Calculations on Zr on Hf's site next to a vacancy of O in monoclinic HfO2 in P21/c (on the O site with 3 Hf neighbours at a mean 2.08 Å, net spin 1 μB at charge +1 and 0 μB at charge 0, in a metastable form at charge 0) with HSE06 hybrid DFT (remark: the host also self-traps holes; such values missed their lab check) yield a spectral width of the emission at T = 0 K (h⁺ capture, initial q = 0) of 0.49 eV.

With DD-r2SCAN, we obtain for substitutional nickel on the silicon site (NiSi) in 4H-SiC (at the h site of Si, total magnetic moment 2 μ_B for q = 0 and 3 μ_B for q = -1) (remark: such values missed their lab check) a luminescence band width at 0 K for capture of an electron by the defect with charge 0 of 0.36 eV and a spectral width of the emission at T = 0 K (h⁺ capture, initial q = -1) of 0.34 eV.

Calculations on Si on N's site next to a vacancy of N in β-Si3N4 in P63/m (on the N site with 3 Si neighbours at a mean 1.73 Å and the N site with 3 Si neighbours at a mean 1.74 Å, net spin 0 μB at charge +2 and 1 μB at charge +1, in a metastable form at charge +1) with HSE06 hybrid DFT (remark: such values missed their lab check) yield a luminescence band width at 0 K for capture of an electron by the defect with charge +2 of 0.53 eV and a spectral width of the emission at T = 0 K (h⁺ capture, initial q = +1) of 0.54 eV.

With HSE06 hybrid DFT, we obtain for a pair made of a substitutional silver impurity and hydrogen at an interstitial site (Ag_{Si}–H_{i}) in Si-I (overall spin moment 2 μB when the defect charge is 0, 1 μB when it is -1) (remark: the spin is unsure; such values missed their lab check) a luminescence band width at 0 K for capture of an electron by the defect with charge 0 of 0.08 eV and a spectral width of the emission at T = 0 K (h⁺ capture, initial q = -1) of 0.10 eV.

Calculations on substitutional cobalt on the gallium site (CoGa) in wurtzite GaN (overall spin moment 4 μB when the defect charge is 0, 3 μB when it is -1) with DD-r2SCAN (remark: such values missed their lab check) yield a luminescence band width at 0 K for capture of an electron by the defect with charge 0 of 0.45 eV and a spectral width of the emission at T = 0 K (h⁺ capture, initial q = -1) of 0.45 eV.